Simulation summary

Calculations on K4BrCl3 (Imm2) with HSE06 hybrid DFT (remark: doubtful: it includes the strain energy of another functional's geometry) yield an E_mix (ref. KCl and KBr, both P63/mmc) of 3.924 meV/atom.